First-principles data

RbV2O5 [Pmmn]
functional: PBE
remark: doubtful
reciprocal of the direction-averaged inverse hole effective mass: 4.625 m_e

tetragonal YAlN2 [No. 115]
functional: PBE
reciprocal of the direction-averaged inverse hole effective mass: 1.228 m_e

Ca2ZrTiO6 [P4/mmm]
functional: PBEsol
remark: doubtful
reciprocal of the direction-averaged inverse hole effective mass: 1.441 m_e

Cd3ZnSe4 [P3m1], +1.5% shear strain between [11-20] and [1-100]
functional: PBEsol
reciprocal of the direction-averaged inverse hole effective mass: 0.163 m_e

orthorhombic GeO2 [No. 56], biaxial ε∥ = +3%, (001) plane
functional: PBEsol
remark: doubtful
reciprocal of the direction-averaged inverse hole effective mass: 2.498 m_e

TiSiO4 [Pmn21]
functional: PBEsol
reciprocal of the direction-averaged inverse hole effective mass: 1.685 m_e
modulus of rigidity (Hill average): 148.0 GPa
VRH Young's modulus: 370.4 GPa
polycrystalline Poisson's ratio ν (Hill average): 0.251
polycrystalline longitudinal sound velocity: 10.23 km s⁻¹

orthorhombic TaVO5 [No. 25]
functional: GLLB-SC
reciprocal of the direction-averaged inverse hole effective mass: 3.024 m_e

monoclinic BeCd4Zn3Te8 [No. 6]
functional: LDA
reciprocal of the direction-averaged inverse hole effective mass: 0.221 m_e

tetragonal HfSi2C3 [No. 119]
functional: r2SCAN
remark: doubtful
reciprocal of the direction-averaged inverse hole effective mass: 0.626 m_e

LiBO2 [P21/c]
functional: r2SCAN
remark: doubtful
reciprocal of the direction-averaged inverse hole effective mass: 2.144 m_e

monoclinic ordered Ge0.375Si0.625 [No. 8], +1% [100] uniaxial strain
functional: PBEsol
reciprocal of the direction-averaged inverse hole effective mass: 0.167 m_e
E_strained − E_unstrained: 0.926 meV atom⁻¹
longitudinal stress in uniaxial tension (+) or compression (−): 1.535 GPa

lonsdaleite (C) [P63/mmc]
functional: revPBE+D3(BJ)
reciprocal of the direction-averaged inverse hole effective mass: 0.456 m_e
experimental value: C (diamond, Fd-3m): hole mass = 1.1 m_e (300 K)